DFT results

Ba<sub>4</sub>PtSi<sub>3</sub> in Pmm2; r2SCAN; main component V<sub>zz</sub> of the EFG tensor at Pt: -29.1 ×10²¹ V/m²; asymmetry parameter of the electric field gradient at Pt: 0.36
Ca<sub>2</sub>HfZrO<sub>6</sub> in P2<sub>1</sub>/c, niobium substituting for zirconium (Nb<sub>Zr</sub>), growth conditions most conducive to defect formation; r2SCAN with HSE06 band edges (remark: further charges may be stable); energy of formation for net charge +1 with the electron chemical potential at the VBM: -3.88 eV; energy of formation for net charge 0 with the electron chemical potential at the VBM: 0.66 eV; energy of formation for net charge -1 with the electron chemical potential at the VBM: 5.65 eV; energy of formation for net charge -2 with the electron chemical potential at the VBM: 11.21 eV; energy of formation for net charge -3 with the electron chemical potential at the VBM: 17.90 eV